1. In7AlP4As4 [Cmm2], neutral In-on-As antisite (next to 1 Al and 3 In), 32-atom cell: HSE06 hybrid DFT calculated E_LUMO − E_HOMO 0.000 eV
2. BeZnGe2As4 [I-42m, No. 121]: DFT-LDA calculated E_LUMO − E_HOMO 0.000 eV
3. GeSi7 [Pmn21], neutral Si interstitial, 32-atom cell: HSE06 hybrid DFT calculated E_LUMO − E_HOMO 0.000 eV
4. ZnPo [F-43m]: BLYP calculated E_LUMO − E_HOMO 0.000 eV
5. TmAl3B4O12 [R32, No. 155]: HSE06 hybrid DFT calculated E_LUMO − E_HOMO 4.615 eV, largest local spin magnetic moment μ_spin 1.963 μ_B
6. H2MnPCO6 [C2/m, No. 12], point defect Pt_Mn, sublattice concentration 1/4: DFT (PBEsol) calculated E_LUMO − E_HOMO 0.703 eV
7. In5NP4 [Cm, No. 8], point defect V_P⁰ (site 3 of 4), 30-atom host supercell: optPBE-vdW (remark: doubtful: the moment doesn't fit the electron count, so bands are partly filled on this k-mesh) calculated E_LUMO − E_HOMO 0.000 eV
8. BaCo2P2O8 [R-3, No. 148], point defect V_Co⁰, 52-atom host supercell: HSE06 hybrid DFT calculated E_LUMO − E_HOMO 0.189 eV, net spin magnetization integrated over the cell 23 μ_B, largest local spin magnetic moment μ_spin 2.983 μ_B